Task: estimate the HISS result for the (110) surface of La2Si2O7 (C2/m) (5.7 Å film).
Answer: conduction band minimum below the vacuum level 1.18 eV